Si(001)-(2×1):H with non-rebonded SB steps, reaction SiH4(g) + H* → SiH3* + H2(g) (exchange with a surface group; the molecule's Si atom gives one of its own H atoms to the leaving group, and takes the surface's) at a surface Si atom at a step's edge, 4.73 nm² cell by r2SCAN+rVV10 (remark: not checked against measurements; a lower path may exist) → activation barrier relative to the adsorbed state 2.33 eV, transition-state energy relative to the separated reactants 2.15 eV, reverse reaction barrier relative to the adsorbed product state 2.19 eV, effective energy barrier including the desorption step (largest climb from any state to any later state) 2.33 eV
monoclinic HfO2 [P21/c], Sr on Hf's site, net spin 1 μB at charge +1 and 0 μB at charge 0, in a metastable form at charge 0 by HSE06 (remark: such energies were too low in their lab check) → vertical transition energy for radiative electron capture, initial charge state +1 3.54 eV
technetium–lead neutral-atom pair in isolation, lowest electronic state found, classical scattering by the repulsive part of the potential, by centre-of-mass energy by scalar-relativistic CCSD(T) (remark: not checked against measurements; a point of its curve is missing; less sure, as one determinant describes the pair poorly) → momentum-transfer cross section at 100 eV 5.74 Å², momentum-transfer cross section at 300 eV 3.68 Å², momentum-transfer cross section at 1000 eV 2.11 Å², momentum-transfer cross section at 3000 eV 1.18 Å²
amorphous indium gallium zinc oxide with an atomic ratio of In:Ga:Zn = 3:2:1, In atom (bonded to 5 O; 3.80 Å from the defect) at interstitial H (charge +1; as a hydroxyl; nearest metals Ga at 2.4 Å, Zn at 2.5 Å, Ga at 3.1 Å, In at 3.2 Å and Zn at 3.7 Å) by r2SCAN (remark: not checked against measurements; a learned potential made the glass; without the cell's charged background, about 0.2 eV higher per unit of positive charge; with the core hole its sign may differ) → In 1s BE shift (initial state only) vs. mean In BE of the defect-free film -0.24 eV, initial-state In 1s core-level shift (CLS) from the same atom's binding energy in the pristine structure 0.15 eV
C vacancy near the interface of SiO2 on 4H-SiC(11-20), 3.8 Å into the 4H-SiC from interface 2, at a site bonded to 4 Si, Fermi level at the VBM of 4H-SiC, against graphite by r2SCAN (remark: one site in one model; not checked against measurements) → ΔHf (q = +2) 2.43 eV
HfSi2 [Cmcm], off-center Cl on the Hf site by RPBE (remark: not checked against measurements) → formation energy relative to the most stable Cl site in the extreme Hf-rich limit, where a native defect has zero formation energy 2.91 eV, formation energy relative to the most stable Cl site in the extreme Si-rich limit, where a native defect has zero formation energy 0.34 eV, defect formation energy relative to the lowest-energy Cl site, with chemical potentials halfway between their extremes 1.63 eV
the gas-phase dissociative ionization e⁻ + SnF(OH)2 → SnF(OH)⁺ + OH + 2 e⁻ by B2GP-PLYP-D3(BJ)//ωB97X-D3(BJ) (remark: not checked against measurements) → thermochemical threshold at 0 K 11.88 eV
formation of [Cu(CH2N5)2(H2O)3] and 2 H2O from [Cu(CH2N5)(H2O)5]⁺ and CH2N5⁻ in aqueous solution, ligand, in any protonation state: 5-aminotetrazolate by ωB97M-V/C-PCM//B3LYP-D4 with no outer waters (remark: the same calculation in ωB97M-V/SMD missed its lab check) → lg K for complex formation at 25 °C 7.5
(100) surface of HfF4, reaction HfCl2* + F* + HCl(g) → HfCl3* + HF(g) at a top Hf atom (originally bonded to 6 F), 1.52 nm² cell by RPBE//r2SCAN+rVV10 (remark: not checked against measurements; a state may be metastable) → ligand uptake energy (negative = exothermic) 0.80 eV
Ta [Im-3m], impurity-diffusion jump of one nickel atom into a neighboring tantalum vacancy, 2.86 Å jump with fractional vector 0.5, 0.5, 0.5 by PBEsol + a wind-force scattering model (remark: the same calculation in r2SCAN missed its lab check; its sign is often wrong in transition metals) → wind effective valence times resistivity, K, with the current parallel to the atomic jump (negative sign for a wind force along the electron flow) 67 μΩ-cm
amorphous In-Ga oxide (In:Ga = 3:1), O atom (bonded to 4 In; 3.00 Å from the defect) at an O vacancy holding one H (charge +1; as H on metal; the missing O was bonded to 3 In and 1 Ga; nearest metals In at 2.1 Å, In at 2.4 Å, In at 2.5 Å, Ga at 3.2 Å and Ga at 3.4 Å) by r2SCAN (remark: not checked against measurements; a learned potential made the glass; includes a lasting rearrangement of the glass; without the cell's charged background, about 0.2 eV higher per unit of positive charge; with the core hole its sign may differ) → O 1s BE shift (initial state only) vs. mean O BE of the defect-free film 0.17 eV, initial-state O 1s core-level shift (CLS) from the same atom's binding energy in the pristine structure -0.02 eV
a-InGaZnO4 at a low density of 5.53 g/cm³, O atom (bonded to 3 In and 1 Ga at 1.93 to 2.34 Å), defect-free, quenched sample 7 by r2SCAN (remark: such values missed their lab check; a learned potential made the glass) → C_Q (e²qQ/h) of ¹⁷O -1.82 MHz, quadrupole asymmetry parameter η 0.54
amorphous Si2N2O with 1.7 NH2, 3.4 OH and 3.4 NH per nm², etch step (*NH)2(*O)Si(OH) + HCl(g) → (*NH)(*O)SiCl(OH) + *NH2 (HCl breaking the Si-N back bond), at the Si that starts bonded to O at 1.62, O at 1.66, N at 1.70 and N at 1.73 Å, whose 1.73 Å bond breaks, 1.18 nm² cell by RPBE//r2SCAN+rVV10 (remark: r2SCAN+rVV10 missed its lab check on barriers; a higher saddle may lie on the way; its edge-sharing tetrahedra may be unusually reactive; one patch of a glass that a learned potential made; one site of one small amorphous model; the saddle covers only a later part of the step; the saddle covers only part of the step; the surface is metastable, as it has a lower form) → backward activation energy Ea,b 0.40 eV
amorphous indium gallium zinc oxide with an atomic ratio of In:Ga:Zn = 1:1:4, In atom (neighbours O at 2.07, 2.13, 2.17, 2.26, 2.34 and 2.35 Å; nearest metal Ga at 2.96 Å; 4.66 Å from the defect) at an O vacancy (charge +1; the missing O was bonded to 4 Zn; nearest metals Zn at 1.8 Å, Zn at 1.9 Å, Zn at 2.0 Å, Zn at 3.0 Å and Zn at 3.3 Å) by HSE06 on r2SCAN geometries (remark: not checked against measurements; a learned potential made the glass; it may ionize in a larger cell; this method's Ga and In couplings were 30 to 70% too small in two measured radicals; the isotropic part lacks core polarization; this form is never the stable one in HSE06) → ¹¹⁵In hyperfine tensor average (Axx + Ayy + Azz)/3 154 MHz, smallest-magnitude eigenvalue of the In-115 hyperfine matrix 153 MHz, middle eigenvalue of the In-115 hyperfine matrix (ordered by magnitude) 153 MHz, largest-magnitude principal value of the ¹¹⁵In hyperfine tensor 157 MHz
amorphous indium gallium zinc oxide with an atomic ratio of In:Ga:Zn = 1:4:1, O atom (bonded to 1 In, 1 Ga and 1 Zn; 2.74 Å from the defect) at an O vacancy (charge +2; the missing O was bonded to 1 In and 2 Ga; nearest metals Ga at 2.6 Å, In at 2.7 Å, Ga at 3.1 Å, Ga at 3.3 Å and Zn at 3.4 Å) by HSE06 on r2SCAN geometries (remark: such values missed their lab check; a learned potential made the glass; includes a lasting rearrangement of the glass; the sign means little, as η is near 1) → C_Q (e²qQ/h) of ¹⁷O -4.60 MHz
acetone adsorbed on bare Mo(110), coverage 0.89 per nm², intact by r2SCAN+rVV10 (remark: this method missed its lab check) → binding energy to the surface (negative if bound) -2.15 eV